Calculated properties

According to r2SCAN meta-GGA, the titanium cobalt germanide Ti2CoGe2 (C2/m) has an ε′(633 nm) of 2.3 and a dielectric loss factor ε″ at 633 nm wavelength of 20.
At the r2SCAN meta-GGA level, intermetallic NiCu2Au (Pmmm) shows an ε′(633 nm) of -12 and a dielectric loss factor ε″ at 633 nm wavelength of 19.
At the r2SCAN meta-GGA level, the magnesium rhodium copper silicide Mg2Rh5CuSi2 (P4/mbm) shows an ε′(633 nm) of -2.5 and a dielectric loss factor ε″ at 633 nm wavelength of 15.
According to r2SCAN meta-GGA, the zirconium indium antimonide Zr5InSb2 (I4/mcm) has an ε′(633 nm) of -0.18 and a dielectric loss factor ε″ at 633 nm wavelength of 16.
According to r2SCAN meta-GGA, intermetallic Mg4RhPt (C2/m) has an ε′(633 nm) of -7.8 and a dielectric loss factor ε″ at 633 nm wavelength of 13.
At the r²SCAN+rVV10 level, intermetallic BaAuBi (I41md) shows an ε′(633 nm) of -2.6 and a dielectric loss factor ε″ at 633 nm wavelength of 20.
According to r2SCAN meta-GGA, the lanthanum indium germanide La3In2Ge (P-3m1) has an ε′(633 nm) of -5.8 and a dielectric loss factor ε″ at 633 nm wavelength of 23.
According to r2SCAN meta-GGA, Ta4C2SbAs (P-6m2) has an ε′(633 nm) of -3.0 and a dielectric loss factor ε″ at 633 nm wavelength of 27.
At the r2SCAN meta-GGA level, intermetallic Mg5Au4Sn (P4/mmm) shows an ε′(633 nm) of -26 and a dielectric loss factor ε″ at 633 nm wavelength of 11.
At the r2SCAN meta-GGA level, intermetallic Y2Pd9Zn (P4/mmm) shows an ε′(633 nm) of 8.2 and a dielectric loss factor ε″ at 633 nm wavelength of 17.
According to r2SCAN meta-GGA, intermetallic Nb6MoRh (I4/mmm) has an ε′(633 nm) of -9.0 and a dielectric loss factor ε″ at 633 nm wavelength of 29.
At the r2SCAN meta-GGA level, the nickel copper germanide Ni2CuGe4 (R-3m) shows an ε′(633 nm) of -4.8 and a dielectric loss factor ε″ at 633 nm wavelength of 19.
At the r2SCAN meta-GGA level, intermetallic PdIn2 (Fm-3m) shows an ε′(633 nm) of -10 and a dielectric loss factor ε″ at 633 nm wavelength of 8.2.
At the r2SCAN meta-GGA level, HfZr6Zn (Pm-3) shows an ε′(633 nm) of -9.0 and a dielectric loss factor ε″ at 633 nm wavelength of 24.
According to r²SCAN+U, CuNi3O6 (Cmmm) has an ε′(633 nm) of 5.3 and a dielectric loss factor ε″ at 633 nm wavelength of 12.
According to r2SCAN meta-GGA, Fe4NiPt (Pmmm) has an ε′(633 nm) of -2.6 and a dielectric loss factor ε″ at 633 nm wavelength of 23.